DFT results

NaEuIrH6 (space group #216) was studied in r2SCAN meta-GGA (remark: the magnetic order is undecided), where its net magnetic moment equals 0.78 μB/atom.

AgAl5S8 (space group #12) was studied in r2SCAN meta-GGA, where its net magnetic moment equals 0.00 μB/atom.

Within r2SCAN meta-GGA, Y3Pt2Si (space group Pnma) is found to have a net magnetic moment of 0.00 μB/atom.

Within r2SCAN meta-GGA, ThFe2Co3 (space group #191) is found to have a net magnetic moment of 1.53 μB/atom.